First-principles data

GaAl2In3P3As3 (Cm, monoclinic), (0 1 0) surface plane, 12.3 Å thin film / MS2 / electron affinity 4.07 eV
InScN2 (P3m1, trigonal), neutral vacant scandium site (Va_Sc) (site 2 of 3), calculated in a cell of 36 atoms / r²SCAN (remark: doubtful: the moment doesn't fit the electron count, so bands are partly filled on this k-mesh) / net spin moment of the cell 2.132 μB / largest spin moment on one atom 0.250 μB
AlB5N6 (P31m) / GGA-PBEsol / mean electronic relative permittivity 4.699 / long-wavelength refractive index (mean over directions) 2.168 / birefringence (extraordinary less ordinary index) 0.018
Mo3TaGe4Si4 (I4mm, tetragonal) / GGA-PBE / volume 14.8 Å³/atom
SnSi3 (R3m) / MACE-MPA-0 (machine-learned potential) / energy of formation 0.12 eV/atom
ZnSb2 (Pa-3, cubic), (0 0 1) surface plane, 13.1 Å thin film / DFT-LDA / density of states within about 0.2 eV of the Fermi level 0.497 states/eV per atom
Ge5SiP6 (Cm, monoclinic), ultrathin sheet, 2-layer stack / PBE+D3(BJ) / electron affinity 4.19 eV
TiW3C2N2 (P3m1), B substituting for C (next to 6 W), 1 in 8 / PET-OMAD-S (machine-learned potential) / substitution energy -0.17 eV
In2Pd3Ag3Au2 (Pm, monoclinic) / LAK (remark: doubtful: it includes the strain energy of another functional's geometry) / energy of mixing from AuAg3In and AuPd3In in the R3m structure -33.20 meV/atom
Ni3Mo2P (P63/mmc, hexagonal), (10-10) surface plane, 12.2 Å thin film / GGA-PBEsol / surface energy 2.88 J/m2
Zr2Ti2VN5 (Imm2), (010) surface, 4.4 Å film / r²SCAN / net moment 0.13 μB/atom
InGa3N2As2 (Fmm2) / GGA-PBEsol / density of states within about 0.4 eV of the Fermi level 0.152 states/eV per atom / energy of mixing from Ga2NAs and In2NAs in the P-4m2 structure 2.248 meV/atom
RuMo (Pm-3m, cubic), (1 1 0) surface plane, 11.0 Å thin film / r2SCAN+D3(BJ)-ATM (remark: doubtful: the cells may differ in a second way, such as a distortion that only some of them made, so their differences needn't come from the stated change) / surface energy 2.17 J/m2
CoWSi (Pnma, orthorhombic) / PW91 (remark: doubtful: it includes the strain energy of another functional's geometry) / energy of formation -0.37 eV/atom
NbTaV2O8 (Pmm2, orthorhombic) / r²SCAN / net moment 0.33 μB/atom
MoCrW2O12 (Cm, monoclinic) / r2SCAN+rVV10 (remark: doubtful) / hole mass (harmonic mean over directions) 1.622 m_e / energy of mixing from WMoO6 and WCrO6 in the Pm structure 2.670 meV/atom
Al3InO6 (R3, rhombohedral) / MACE-MPA-0 (machine-learned potential) / shear modulus (Hill average) 109.0 GPa / Young's modulus (Hill average) 277.2 GPa / elastic constant C11 382.7 GPa / elastic constant C12 153.5 GPa / elastic constant C13 105.3 GPa / elastic constant C33 338.7 GPa
Y2In5ScN8 (Pm, monoclinic) / r²SCAN / density 7.245 g/cm³ / mean distance to the nearest neighbour 2.315 Å / lattice constant a 5.730 Å / lattice constant b 3.347 Å / lattice constant c 11.02 Å / β of the conventional cell 99.55 °
cubic GaMn3 (Fm-3m, cubic), (1 1 0) surface plane, 4.0 Å thin film / GGA-PBEsol (remark: not the ground state; doubtful) / spin polarisation near the Fermi level 0.65 % / largest spin moment on one atom 2.192 μB
cubic Sr2NiWO6 (Fm-3m) / GGA-PBEsol / energy of formation -2.40 eV/atom
NbTa2CN2 (Amm2, orthorhombic) / GGA-PBE / bulk modulus 290 GPa
GaIn2PAs2 (P3m1, trigonal), (11-20) surface plane, 4.2 Å thin film / HSE / calculated smallest direct gap 2.462 eV
Be2Cu (Fd-3m), Ni substituting for Cu, 1 in 8 / SevenNet-l3i5 (machine-learned potential) / substitution energy -0.81 eV
SnSi5Ge6 (Pmm2), neutral Si vacancy (site 1 of 3), 24-atom cell / GGA-PBEsol / mean outward shift of the defect site's first shell of neighbours -0.346 Å / largest shift of a host atom 0.754 Å